Calculated properties

RuCp2 adsorbed on bare β-Si3N4(0001), molecularly adsorbed at 0.67 per nm² by r2SCAN+rVV10 (remark: partly dissociated, with a bond stretched by over 18%; the surface is metastable, as it has a lower form) => adsorbate net charge from Bader analysis 0.30 e, vacuum level shift ΔE$_{vac}$ due to adsorption -1.80 eV
atomic rhodium on the Rh(111) surface precovered with boron at 23.8 atoms/nm², 1.01 nm² surface supercell by rev-vdW-DF2 (remark: this method missed its lab check on clean surfaces; the surface itself rearranges; the layer rearranges into a lower form than its reference; an adsorbed state may be short-lived; the layer has a lower arrangement that the search missed) => formation energy against Rh(s) -0.19 eV, change in adsorption energy relative to the clean surface (positive = weaker binding) -1.74 eV
amorphous SiO$_{2}$ with 4.1×10¹⁴ OH/cm², tricarbonyl(cycloheptatriene)molybdenum adsorbed on a full inhibitor layer of trimethoxy(propyl)silane (bound by Si(nPr)(OMe)3 + H* → SiC5H13O2* + CH4O; 2.8 per nm²), 1.45 nm² surface unit cell by transition-state theory on optB88-vdW//r2SCAN+rVV10 (remark: not checked against measurements; one patch of a glass that a learned potential made; the slab has a lower form; with estimated vibrations) => common logarithm of k$_{des}$ in s⁻¹ for the molecularly adsorbed species leaving intact at 150 °C 9.8, common logarithm of k$_{des}$ in s⁻¹ for the molecularly adsorbed species leaving intact at 250 °C 11.4, common logarithm of k$_{des}$ in s⁻¹ for the molecularly adsorbed species leaving intact at 350 °C 12.4
gaseous AlF2Br, name: bromodifluoroaluminium by CCSD(T)//ωB97X-D3(BJ) (remark: not checked against measurements) => vertical first electron affinity 0.19 eV, electron affinity E(optimized neutral) − E(optimized anion) 1.16 eV, VDE (anion) 2.39 eV
ScAl$_{2}$ in Fd$\bar{3}$m, No. 227, Al interstitial ($\mathrm{Al_{i}}$), Sc-site Al-Sc split dumbbell, nearest low-index direction ⟨1-11⟩ by PBEsol + dilute-defect thermodynamics with r2SCAN vibrations (remark: not checked against measurements) => base-10 logarithm of the equilibrium number of defects per lattice site at 400 °C in the stoichiometric compound -24.4, log10 of the equilibrium defect site fraction (per lattice site) at 400 °C, 0.2 at.% Al excess -22.1, log10 of the equilibrium defect site fraction (per lattice site) at 400 °C, 0.2 at.% Sc excess -26.7
gas-phase reaction NO → N + O by optB88-vdW//PBE0-D3(BJ) (remark: not checked against measurements) => molar enthalpy of reaction at 298 K 679.0 kJ/mol
Si2ON2 in Cmc21, interstitial Ru by DD-RSH-CAM => nearest-neighbour Ru–N distance, charge state -3 2.15 Å
decomposition of chemisorbed or physisorbed CCN to surface-bound C2 and N on Al/Ir-terminated IrAl(110) by harmonic transition-state theory on RPBE//rev-vdW-DF2 => log10 of the forward rate constant in s⁻¹ at 200 °C -13.5, log10 of the forward rate constant in s⁻¹ at 300 °C -9.1, log10 of the forward rate constant in s⁻¹ at 400 °C -6.0, base-10 logarithm of the per-site reverse rate constant in s⁻¹ at 300 °C and unit coverages -4.8
pristine Co(0001), C atom (in C8H10O2Ru; bonded to 3 H and C; one of 2 alike) of the adsorbed product of the step Ru(dmbd)(CO)3 → Ru(dmbd)(CO)2* + CO* (dmbd = 2,3-dimethylbutadiene), adsorption density 1.19 nm⁻² by r2SCAN ΔSCF on r2SCAN+rVV10 geometries (remark: not checked against measurements; the product may have lower forms) => core-level C 1s binding-energy shift (relative to C bonded to 3 H and C in gaseous Ru(dmbd)(CO)3, after adding the adsorbate-free surface's work function) -1.45 eV, initial-state part of the C 1s shift (relative to C bonded to 3 H and C in gaseous Ru(dmbd)(CO)3, after adding the adsorbate-free surface's work function) 0.35 eV, final-state (screening) part of the C 1s shift (relative to C bonded to 3 H and C in gaseous Ru(dmbd)(CO)3, after adding the adsorbate-free surface's work function) -1.80 eV
monoclinic HfO2 in P21/c, La on Hf's site next to a vacancy of O, charge +2, spin 1/2, on the O site with 3 Hf at a mean 2.08 Å, about C1 symmetry, nucleus: Hf with 7 O at 2.04 to 2.21 Å, 2.19 Å from the atom with the most spin by r2SCAN on HSE06 geometries => Voronoi atomic spin population ρ -0.011 electrons
atomic H adsorbed on Mo(110) precovered with 8.9 Cl per nm², 1.12 nm² cell by rev-vdW-DF2 (remark: the layer rearranges into a higher form than its reference, and a lower one may exist) => nearest-neighbour H_ads–Mo_surf distance 1.88 Å
gaseous Zn(NHtBu), name: (tert-butylamido)zinc by r2SCAN-D4//ωB97X-D3(BJ) (remark: not checked against measurements; the ion is at best metastable) => IE_ad 7.38 eV
In-Zn-O in the amorphous phase (In:Zn at. ratio 1:2), O atom (neighbours Zn at 1.93 Å (which has 3 O), Zn at 1.96 Å (4 O), Zn at 1.98 Å (4 O), In at 2.35 Å (6 O); 2.64 Å from the defect) at interstitial H (charge 0; as H on metal; nearest metals Zn at 1.8 Å, Zn at 1.8 Å, In at 3.0 Å, In at 3.1 Å and Zn at 3.2 Å) by DFT-r2SCAN (remark: a learned potential made the glass; the structure isn't a minimum in HSE06; this form is never the stable one in HSE06) => local s spin magnetization inside the PAW sphere 0.002 electrons, p-orbital spin population in the atom's PAW sphere 0.079 electrons
wurtzite Al0.75Sc0.25N with Ga on 8.33% of the cation sites, (0001) film at -3% biaxial strain, one quasi-random Al32Sc12Ga4N48 cell by r2SCAN+rVV10 => V/N$_{cation}$ 21.87 Å^3, lattice constant ratio (c/a) 1.652, mean internal coordinate u 0.3771, half the trace of the in-plane stress tensor (tensile positive) -11.6 GPa
Zr grown pseudomorphically on the clean ZrN(100) surface by rev-vdW-DF2 (remark: the same calculation in r2SCAN+rVV10 missed its lab check on wetting) => film growth energy per atom for ML 1 with unstrained bulk metal as the reference (negative sign = wetting) 0.01 eV, incremental formation energy per atom of layer 2 vs. unstrained bulk metal -0.04 eV, incremental formation energy per atom of layer 3 vs. unstrained bulk metal 0.00 eV, surface energy change Δγ at 1 ML, with the film metal referenced to its bulk 0.01 J m-2, E$_{b}$(1 ML) = (E$_{slab}$ + N E$_{atom}$ − E$_{ML}$/slab)/N 6.34 eV
the reaction SiHN(C(CH3)(NCH3))(CH3)* → SiN(C(CH3)(NCH3))(CH3)* + H* on Ru/Si-terminated CsCl-type RuSi(110) by RPBE//rev-vdW-DF2 (remark: not checked against measurements) => energy of reaction with all species adsorbed separately 0.35 eV
bare W(110) surface, tricarbonyl(2,3-dimethylbutadiene)ruthenium adsorbed, 1.13 nm² surface unit cell by RPBE//r2SCAN+rVV10 (remark: not checked against measurements) => adsorption energy for molecular (undissociated) adsorption, negative if favorable -2.42 eV
gaseous NbF5(C2H4), name: (ethylene)pentafluoroniobium by ωB97X-D3(BJ) => shortest central atom–ligand distance d(Nb–F) 1.827 Å, max. central atom-ligand distance d(Nb-F) 1.863 Å, distance from central Nb to ligand C 2.869 Å, smallest C2H4-Nb-F angle 76 degrees, largest C2H4-Nb-F angle 180 degrees, min ∠F-Nb-F 88 °
unpassivated, adsorbate-free Ge(001) surface, 2×1, reaction SiCl2(g) → SiCl2* (addition to dangling bonds; the Si atom bridges the two sites) at the two atoms of one dimer (bare Ge and bare Ge), surface cell area 2.56 nm² by HSE06-D3(BJ)//r2SCAN+rVV10 (remark: not checked against measurements; one of the step's bonds has already formed) => precursor-state adsorption energy before reaction (negative = bound) -1.51 eV
low-density amorphous InGaZnO$_{4}$ (5.24 g/cm³), O atom (bonded to 2 In and 1 Zn; 3.68 Å from the defect) at an O vacancy holding two H (charge 0; as two H on metals; the missing O was bonded to 2 Ga and 2 Zn; nearest metals Ga at 1.8 Å, Zn at 2.1 Å, Ga at 2.7 Å, Zn at 2.7 Å and Zn at 3.6 Å) by HSE06 on r2SCAN geometries (remark: such values missed their lab check; a learned potential made the glass; includes a lasting rearrangement of the glass) => ¹⁷O quadrupole coupling C_Q (eQV_zz/h) 3.77 MHz
zinc-blende GeSi, Si-site Cr ($\mathrm{Cr_{Si}}$), ordered supercell, q = 0, 2 unpaired spins, defect density 1e20 cm⁻³ by r2SCAN + T-matrix and Boltzmann transport (remark: this method missed its lab check; leaves out scattering by the defect's spin or reorientation; the real, disordered material conducts heat much less well) => LTC at 300 K with a 20 nm boundary MFP 7.61 W/(m·K), LTC at 300 K with a 100 nm boundary MFP 15.2 W/(m·K), LTC at 300 K with a 1000 nm boundary MFP 28.1 W/(m·K)
two-atom system of uncharged B and Cr in free space, zero of energy at infinitely separated atoms, lowest electronic state obtained by scalar-relativistic CCSD(T) (remark: not checked against measurements) => pair interaction energy at an interatomic distance of 0.8 Å 53.23 eV, pair interaction energy at an interatomic distance of 0.9 Å 30.48 eV, pair interaction energy at an interatomic distance of 1 Å 17.65 eV, pair interaction energy at an interatomic distance of 1.1 Å 10.33 eV, pair interaction energy at an interatomic distance of 1.2 Å 5.976 eV, pair interaction energy at an interatomic distance of 1.3 Å 3.259 eV
Mn(CO)₄⁺ formation from gas-phase MnCl(CO)₄ (e⁻ + MnCl(CO)₄ → Mn(CO)₄⁺ + Cl + 2e⁻) by ωB97M-V//ωB97X-D3(BJ) (remark: not checked against measurements; a ground state's spin is unsure) => 0 K thermochemical threshold energy 10.50 eV
one As atom filling a single Si vacancy 0.6 Å beneath the Co/Si-terminated (100) facet of CoSi by BEEF-vdW on rescaled rev-vdW-DF2 geometries (remark: the same calculation in rev-vdW-DF2 missed its lab check on pure metals) => segregation energy E$_{seg}$ with respect to the same type of site at a depth of 4.4 Å (negative if this site is favoured) -0.86 eV
aqueous conversion of [Sn(C2H4O2)(OH)(H2O)2]⁺ (distorted seesaw, singlet, ligand bound by 1 carboxyl O, protonated at carboxyl O) to [Sn(C2H3O2)(H2O)3]⁺ (square pyramidal, singlet, ligand bound by 2 carboxyl O), balanced by liquid water; ligand, in any protonation state: acetate by ωB97M-V/SMD//B3LYP-D4 with no outer waters (remark: not checked against measurements) => ΔG° at 25 °C -13.5 kJ/mol
two-atom system of uncharged Ti and Bi in free space, zero of energy at infinitely separated atoms, lowest electronic state obtained by scalar-relativistic r2SCAN (remark: not checked against measurements) => pair interaction energy at an interatomic distance of 0.7 Å 783.9 eV, pair interaction energy at an interatomic distance of 0.8 Å 476.2 eV, pair interaction energy at an interatomic distance of 0.9 Å 303.4 eV, pair interaction energy at an interatomic distance of 1 Å 200.2 eV
sphalerite-structure GaN:(Li,Nb) with 8.33 at.% Li and 8.33 at.% Nb relative to all cations, zero pressure, one Ga$_{40}$Li$_{4}$Nb$_{4}$N$_{48}$ SQS by r2SCAN+rVV10 => effective number of nearest neighbors of Ga 3.9, average first-shell bond length of Ga 1.943 Å, effective number of nearest neighbors of Nb 3.9, average first-shell bond length of Nb 1.942 Å, effective number of nearest neighbors of Li 3.7, average first-shell bond length of Li 2.025 Å
two-atom system of uncharged Cl and K in free space, lowest unrestricted SCF solution located by scalar-relativistic CCSD(T) (remark: unlike r2SCAN's) => net number of unpaired spins at a separation of 0.25 Å 2, net number of unpaired spins at a separation of 0.7 Å 2, net number of unpaired spins at a separation of 1 Å 0.00
polar orthorhombic (Pca21) HfO2 with Sc on 9.38% of the cation sites and P on 9.38% of the cation sites, stress-free, one quasi-random Hf26Sc3P3O64 cell by r2SCAN+rVV10 (remark: not checked against measurements) => bulk modulus K (VRH) 157 GPa, Hill-averaged shear modulus 80 GPa
Al(CH$_{3}$) adsorbate on the NiAl(110) slab with mixed Al–Ni termination and a pre-existing adlayer of 6.4 CH units per nm², 0.94 nm² surface supercell by optB88-vdW//rev-vdW-DF2 (remark: the same calculation in rev-vdW-DF2 missed its lab check on clean surfaces; the layer has a lower arrangement that the search missed) => formation energy w.r.t. Al(s) + CH$_{4}$(g) + H$_{2}$(g) -0.66 eV, change in adsorption energy relative to the clean surface (positive = weaker binding) -0.27 eV
SiCl* dissociation to Cl* and Si* on the Si-terminated (112) surface of tetragonal MoSi$_{2}$ by harmonic transition-state theory on rev-vdW-DF2 (remark: this method missed its lab check on barriers; the saddle has no imaginary mode on a rigid slab; the saddle is mainly another motion than the bond's breaking) => base-10 logarithm of the per-site reverse rate constant in s⁻¹ at 300 °C and unit coverages 4.7
wurtzite GaN co-doped with Sr (25% of cation sites) and Zr (25% of cation sites), zero pressure, one Ga$_{24}$Sr$_{12}$Zr$_{12}$N$_{48}$ SQS by DFT (LDA) (remark: not checked against measurements) => stiffened longitudinal acoustic velocity along c 5.59 km/s